With RPBE//rev-vdW-DF2, we obtain for COOH(ads) on CO-precovered Ir(111) with a CO areal density of 7.8 × 10^14 cm⁻² (in-plane cell area 1.03 nm²) (remark: the same calculation in rev-vdW-DF2 missed its lab check on clean surfaces; the layer rearranges into a higher form than its reference, and a lower one may exist) a formation energy referenced to gas-phase H₂O, CH₄ and H₂ of 2.82 eV and a ΔE_ads relative to the clean surface (positive = weaker adsorption) of 0.92 eV.